DFT results

Calculations on an antimony dopant on a germanium site in ordered Ge0.125Si0.875 (R3, rhombohedral) (substitution level 1/4) with rSCAN (remark: doubtful: it includes the strain energy of another functional's geometry) yield an energy of substitution of 0.6 eV. Calculations on Cl substituting for N (next to 2 Hf and 4 Ti) in Hf3TiC2N2 (P4mm) (1 in 8) with DFT-PBE (remark: doubtful) yield an energy of substitution of 2.4 eV. Calculations on a chlorine dopant on a sulfur site (site 2 of 2) in 4H-SnS2 (P6_3mc, hexagonal) (substitution level 1/16) with PBE+D3(BJ) yield an energy of substitution of -0.2 eV. With PET-OMat-S (machine-learned potential), we obtain for a tin dopant on an aluminum site in MoSi2-type FeAl2 (I4/mmm, tetragonal) (substitution level 1/18) an energy of substitution of 1.7 eV. With PET-MAD-S 1.6 (machine-learned potential), we obtain for an indium dopant on an aluminum site in LaNi4Al (P-6m2, hexagonal) (substitution level 1/6) an energy of substitution of 1.1 eV. With vdW-DF2, we obtain for an antimony dopant on an arsenic site (site 2 of 2) in ordered AlP0.25As0.75 (Amm2, orthorhombic) (substitution level 1/12) (remark: doubtful: it includes the strain energy of another functional's geometry) an energy of substitution of 1.1 eV. With SevenNet-0 (machine-learned potential), we obtain for a sulfur dopant on a phosphorus site in WP (I4_1md, tetragonal) (substitution level 1/18) an energy of substitution of 0.3 eV. Calculations on an aluminum dopant on a germanium site in ordered TiSi0.5Ge0.5 (Pmmm, orthorhombic) (1 in every 8, with -1.2% equibiaxial strain parallel to (100) in the ordered crystal's frame) with DFT (LDA) (remark: doubtful: it includes the strain energy of another functional's geometry) yield an energy of substitution of 0.3 eV. With DFT-r2SCAN, we obtain for Si substituting for In in InAlN2 (R3m) (1 in 7) (remark: doubtful) an energy of substitution of -2.2 eV. Calculations on a nitrogen dopant on an oxygen site (next to 2 P) in ZrP2O7 (Pa-3, cubic) (substitution level 1/28) with DFT-PBEsol (remark: doubtful: it includes the strain energy of another functional's geometry) yield an energy of substitution of 4.5 eV. Calculations on Ta substituting for W in WMoO6 (P4mm) (1 in 4) with vdW-DF-C09 (remark: doubtful: it includes the strain energy of another functional's geometry) yield an energy of substitution of -0.7 eV. Calculations on F substituting for N in rock-salt HfN (Fm-3m) (1 in 16) with DFT-r2SCAN yield an energy of substitution of 1.4 eV. Calculations on P substituting for Te in InGa3TeSe3 (P3m1) (under -0.75% of biaxial strain in the (0001) plane (on the ordered crystal's own axes), 1 in 4) with PBE+D3(BJ) (remark: doubtful) yield an energy of substitution of 0.7 eV. With DFT-PBE, we obtain for a carbon dopant on a nitrogen site (site 3 of 8) in ordered Ge0.5Si2.5N4 (Pm, monoclinic) (substitution level 1/16) an energy of substitution of 3.1 eV. Calculations on La substituting for Sr in SrGa2 (P6/mmm) (1 in 8) with vdW-DF-C09 (remark: doubtful: it includes the strain energy of another functional's geometry) yield an energy of substitution of -0.2 eV. Calculations on Pb substituting for Tl in TlPF6 (R-3m) (under -1% of biaxial strain in the (0001) plane (on the ordered crystal's own axes), 1 in 4) with DFT (LDA) (remark: doubtful: it includes the strain energy of another functional's geometry) yield an energy of substitution of 2.4 eV.